Simulation summary

SnPtO4 (space group Cmmm), (010) surface, 9.9 Å film
functional: DFT (PBEsol)
E_surf: 1.09 J/m²

NaInGe (space group F4̄3m), neutral missing indium atom (VIn), 24-atom cell, from the pure elements
functional: hybrid DFT (HSE06)
remark: doubtful: it includes the strain energy of another functional's geometry
defect formation energy: 2.57 eV

AuBi₂Sb (space group R3̄m), (112̄0) facet, 10.7 Å film
functional: r2SCAN+SOC
remark: doubtful: it includes the strain energy of another functional's geometry
E_surf: 0.38 J/m²

Zn₂WO₄ (space group C2/c), (001) facet, 4.3 Å film
functional: HISS
remark: doubtful: the cells may differ in a second way, such as a distortion that only some of them made, so their differences needn't come from the stated change
theoretical minimum direct energy gap: 2.050 eV